Crystal & Space group & System & Method & Work function [eV] \\
\hline
AuCuSnBi & P3m1 & (11$\bar{2}$0) face, 4.4 Å film & PBEsol & 4.39 \\